Calculated properties

* free-standing (112) slab of tetragonal (P42/nmc) HfO2 with 8 cation layers, indexed with a = 3.6 Å, b = 3.6 Å, c = 5.2 Å, O adatoms in a peroxo configuration, 1 per 36 Å² cell on each face: r2SCAN+rVV10 (remark: not checked against measurements) mean surface M–(μ_2-O) bond distance 2.02 angstrom, average Bader charge on surface O atoms bonded to 2 cations -1.25 e, mean surface M–(μ_3-O) bond distance 2.09 angstrom, average Bader charge on surface O atoms bonded to 3 cations -1.30 e, d̄ of peroxide O bound to 2 cations at the film surface 2.20 angstrom, Bader charge of surface peroxo-O coordinated by 2 cations, averaged -0.69 e